Simulation summary

Ca₂NiF₆ (P4₂/mnm) | HSE06 | sizes of the largest moments within atomic spheres (Ni) 1.77 μB
Ni₅FeO₄(BO₃)₂ (Pmc2₁) | HSE06 | sizes of the largest moments within atomic spheres (Fe) 3.98 μB | sizes of the largest moments within atomic spheres (Ni) 1.71 μB | sizes of the largest moments within atomic spheres (O) 0.18 μB
YbYSe3 (Cmcm) | HSE06 | sizes of the largest moments within atomic spheres (Yb) 0.95 μB
K₃AgMnCl₆ (R-3c) | HSE06 | sizes of the largest moments within atomic spheres (Mn) 4.50 μB
Zn₂Cr₃O₈ (P-1) | HSE06 | sizes of the largest moments within atomic spheres (Cr) 1.75 μB
BaBe₂CoF₈ (C2/m) | HSE06 | sizes of the largest moments within atomic spheres (Co) 2.64 μB
Fe₄O₄(AsO₄)₃ (P-43m) | HSE06 | sizes of the largest moments within atomic spheres (Fe) 3.40 μB | sizes of the largest moments within atomic spheres (O) 0.23 μB
SmMoO4 (C2/c) | HSE06 (remark: 4f moments left out) | sizes of the largest moments within atomic spheres (Mo) 0.47 μB